HSE06+D3 predicts that Zr2SOH2Br2 (#6) has an onset of strong absorption (10 per μm) of 3.691 eV, a reflectance at 589 nm of 18.07 %, a refractive index at 589 nm of 2.479, an extinction coefficient at 589 nm of 0.000, a refractive index at 193 nm of 2.590 and an extinction coefficient at 193 nm of 1.532.

DFT (PBEsol) gives Ti2InAl (#123) a density of states within about 0.2 eV of the Fermi level of 0.844 states/eV per atom, a mean Fermi velocity of 3.068 10⁵ m/s, a shear modulus (Hill average) of 66.17 GPa, a Young's modulus (Hill average) of 166.3 GPa, an elastic constant C11 of 213.4 GPa and an elastic constant C12 of 57.93 GPa.